CH3CH2CH2CH3 adsorbed on Rh(211) was studied in optB88-vdW//rev-vdW-DF2 (remark: the same calculation in rev-vdW-DF2 missed its lab check), where its adsorption energy E_ads (negative = bound) equals -0.76 eV and its formation energy referenced to gas-phase CH4 and H2 equals 1.20 eV.